{"compound": "monoclinic ZrO2", "system": "Ca–vacancy defect pair (Ca_Zr–V_O), charge -2, on the O site with 3 Zr at 2.05 to 2.16 Å, atom: Ca with 6 O at 2.20 to 2.41 Å, part of the defect", "method": "PBEsol ΔSCF on r2SCAN geometries", "remark": "such values missed their lab check, which had only other elements", "Ca 2p binding energy minus that of calcium substituting for zirconium in charge state -2 [eV]": -0.23}
{"compound": "wurtzite ZnO with Sc on 8.33% of the cation sites and compensating vacancies on 4.17% of the cation sites", "system": "stress-free, one quasi-random Zn42Sc4O48 cell", "method": "DFT-PBEsol", "remark": "not checked against measurements; functionals disagree widely", "piezoelectric coupling coefficient kt^2 [%]": 32.9}
{"compound": "2H-WS2", "space_group": "P6_3/mmc", "system": "N–vacancy defect pair (N_S–V_S), 2H polytype, at the measured lattice, charge +1, C3v symmetry, local vibrational mode: the 2nd highest of 2", "method": "DFT-PBEsol", "harmonic frequency [1/cm]": 502}
{"compound": "Al(N(CH3)2)_ads → Al_ads + N(CH3)2_ads on Ni2Al3(10-11) (Al termination)", "method": "r2SCAN+rVV10//rev-vdW-DF2", "remark": "this method puts whole depositions too far uphill", "reaction energy relative to isolated adsorbed species, without coadsorbate interactions [eV]": -0.48}
{"compound": "antipolar o-HfO2 (Pbca) with 6.25% La cation substitution compensated by 1.56% vacancies on the O sublattice", "system": "in-plane lattice fixed to the polar phase's (111) plane at +3% biaxial strain, most stable orientation of this phase, one Hf30La2O63 special quasirandom structure", "method": "r2SCAN+rVV10", "remark": "not checked against measurements", "pseudocubic short-axis length [Å]": 5.115, "bpc (apc ≤ bpc ≤ cpc) [Å]": 5.132, "pseudocubic long-axis length [Å]": 5.306}
{"compound": "β-Ga2O3", "space_group": "C2/m", "system": "Se-for-O substitution, neutral defect on the three-coordinate oxygen site bonded to two octahedral gallium atoms", "method": "r2SCAN + T-matrix", "remark": "not checked against measurements", "frequency of the lowest phonon-scattering resonance, sharp or broad, determined from scattering phase shifts [THz]": 3.4}
{"compound": "H_i in a-In-Ga-O (In:Ga = 1:1)", "system": "averaged over sites", "method": "r2SCAN + transition-state theory", "remark": "a learned potential made the glass; not checked against measurements; leaves out hops that are too fast for the theory, which lowers the mean", "log10(k/s⁻¹) for the lowest-barrier proton transfer between O atoms at 400 °C, q = +1": 8.2}
{"compound": "α-cristobalite SiO2(101) with a single-silanol density of 4.9 nm⁻²", "system": "reaction Al-O-H* + GaMe3 → Al-O-GaMe2* + CH4 (next cycle's ligand exchange; following O-H* + AlMe3 → O-AlMe2* + CH4 and then O-AlMe2* + H2O → O-AlMe(OH)* + CH4 and then O-AlMe(OH)* + H2O → O-Al(OH)2* + CH4; the grafted Al is bonded to one O and one OH of the surface), lateral cell size 1.63 nm²", "method": "r2SCAN+rVV10", "remark": "the reference surface relaxed to a lower form; the starting fragment isn't quite the equation's", "saddle-point distance R(H···C) of the bond formed in the reaction [Å]": 1.41, "saddle-point distance R(Ga···O) of the bond formed in the reaction [Å]": 2.02, "saddle-point distance R(O···H) of the bond broken in the reaction [Å]": 1.23, "saddle-point distance R(Ga···C) of the bond broken in the reaction [Å]": 2.18, "imaginary wavenumber of the transition state (lower limit) [1/cm]": 908}
{"compound": "gas-phase silylation Co(Me-amd)2 + Si2H6 → Co(Me-amd)(SiH3) + SiH3N(C(CH3)(NCH3))(CH3)", "system": "Me-amd: N,N'-dimethylacetamidinate", "method": "transition-state theory with Eckart tunneling on ωB97M-V//ωB97X-D3(BJ)", "remark": "not checked against measurements", "log10 P_rxn (per collision, T = 100 °C, high-pressure limit)": -11.3, "log10 P_rxn (per collision, T = 200 °C, high-pressure limit)": -10.2, "log10 P_rxn (per collision, T = 300 °C, high-pressure limit)": -9.5, "log10 P_rxn (per collision, T = 400 °C, high-pressure limit)": -9.1}
{"compound": "a-InGaZnO (In:Ga:Zn = 1:2:1)", "system": "Ga atom (bonded to 4 O; 3.74 Å from the defect) at interstitial H (charge -1; as H on metal; nearest metals Ga at 1.5 Å, Zn at 2.3 Å, Ga at 3.1 Å, Ga at 3.2 Å and Ga at 3.2 Å)", "method": "LAK on r2SCAN geometries", "remark": "such values missed their lab check; a learned potential made the glass; usually not the lowest form at this charge", "⁷¹Ga quadrupolar coupling constant C_Q [MHz]": -21.6}
{"compound": "α-Al2O3", "system": "S-for-O substitution, charge +1, spin 1/2, about C2 symmetry, nucleus: O with 4 Al at 1.83 to 1.98 Å, 2.91 Å from the atom with the most spin, mean of 2 alike", "method": "r2SCAN on HSE06 geometries", "remark": "this charge is never the stable one", "N↑ − N↓ in the atom's Voronoi cell [electrons]": 0.013}
{"compound": "amorphous indium gallium oxide with an atomic In:Ga ratio of 2:1", "system": "O atom (bonded to 2 In and 2 Ga at 2.04 to 2.19 Å), defect-free, melt-quenched sample 6", "method": "LAK on r2SCAN geometries", "remark": "such values missed their lab check; a learned potential made the glass", "nuclear quadrupole coupling constant C_Q of ¹⁷O [MHz]": 1.37}